formula & system & functional & remark & result \\
\hline
Si–Si bond cleavage by water in the Si cluster model Si(SiH$_3$)F$_2$-SiH$_3$ in the aqueous phase & alt. to lowest path found, associative mechanism, pure H₂O, 4 additional explicit H₂O & LC-ωPBE-D3(BJ)/SMD//B3LYP-D4 & this method missed its lab check & Gibbs free energy barrier at 25 °C (largest rise from the reactants or any preceding minimum) 96.9 kJ mol⁻¹ \\
aqueous H$_2$O$_2$–HCl oxidation of the Si–H bond of SiH(GeH$_3$)$_2$–H as a molecular model of SiGe & 1 mol dm⁻³ preassociated etchant, 3 further water molecules treated explicitly, oxidation in one elementary step & ωB97M-V/SMD//B3LYP-D4 & this method missed its lab check; probably too high, as this functional overestimates saddles with a long O-O bond & Gibbs free energy barrier at 25 °C (largest rise from the reactants or any preceding minimum) 141.9 kJ mol⁻¹; log10 of the pseudo-first-order Eyring rate constant per bond in s⁻¹ at 25 °C and 1 mol/L preassociated etchant -12.1 \\
HF-induced splitting of Ge(SiH$_3$)$_3$-OH (SiGe model cluster) at its Ge–O bond with H$_3$O⁺ as co-reactant under aqueous conditions & with 3 extra water molecules treated explicitly, 1 mol L⁻¹ preassembled etchant, via an associative pathway & r2SCAN-D4/SMD//B3LYP-D4 & this method missed its lab check; rough, as its top isn't a saddle & Gibbs free energy barrier at 25 °C (largest rise from the reactants or any preceding minimum) 39.6 kJ mol⁻¹; log10 of the pseudo-first-order Eyring rate constant per bond in s⁻¹ at 25 °C and 1 mol/L preassociated etchant 5.9 \\
the aqueous cleavage of the B-O bond of B(OH)F-OSi(OH)3 (a cluster model of borosilicate glass) by HF with H3PO4 & 3 further explicit waters, etchant at 1 mol/L, its parts already together, associative path & ωB97M-V/SMD//B3LYP-D4 & this method missed its lab check; rough, as its top isn't a saddle & Gibbs free energy barrier at 25 °C (largest rise from the reactants or any preceding minimum) 47.7 kJ mol⁻¹; log10 of the pseudo-first-order Eyring rate constant per bond in s⁻¹ at 25 °C and 1 mol/L preassociated etchant 4.4 \\
water-induced Si–Ge bond scission in aqueous SiH$_2$(GeH$_3$)-GeH$_3$ (a molecular model of SiGe) & associative reaction in pure water with 6 more waters included explicitly & ωB97M-V/SMD//B3LYP-D4 & this method missed its lab check; ωB97M-V's barriers for Ge and SiGe are far above those from measured etch rates & Gibbs free energy barrier at 25 °C (largest rise from the reactants or any preceding minimum) 102.1 kJ mol⁻¹; log10(k$_{Eyring}$/s⁻¹) per bond at 25 °C in pure water -5.1 \\
the aqueous oxidation of the Si-H bond of Si(OSiH3)(SiH3)2-H (a cluster model of silicon's native oxide) by peracetic acid with HF & 3 further explicit waters, etchant at 1 mol/L, its parts already together, an alternative to the lowest path found, one-step oxidation & ωB97M-V/C-PCM//B3LYP-D4 & this method missed its lab check; probably too high, as this functional overestimates saddles with a long O-O bond & Gibbs free energy barrier at 25 °C (largest rise from the reactants or any preceding minimum) 160.1 kJ mol⁻¹ \\
B–N bond rupture of B(NH$_2$)$_2$–NHB(NH$_2$)$_2$, a boron nitride cluster model, by water-solvated F⁻ & with 3 extra explicit water molecules and 1 M etchant, via an associative route & ωB97M-V/C-PCM//B3LYP-D4 & this method missed its lab check & Gibbs free energy barrier at 25 °C (largest rise from the reactants or any preceding minimum) 129.2 kJ mol⁻¹; log10(k$_{Eyring}$/s⁻¹) per bond at 25 °C with 1 mol/L etchant -9.8 \\
Si–O bond cleavage in Si(OH)$_3$-OSi(OH)$_3$ (a cluster model of SiO$_2$) by HF in aqueous solution & with 4 extra explicit water molecules and 1 M etchant, via an associative route & PBE0-D3(BJ)/SMD//B3LYP-D4 & this method missed its lab check & Gibbs free energy barrier at 25 °C (largest rise from the reactants or any preceding minimum) 54.3 kJ mol⁻¹; log10(k$_{Eyring}$/s⁻¹) per bond at 25 °C with 1 mol/L etchant 3.3 \\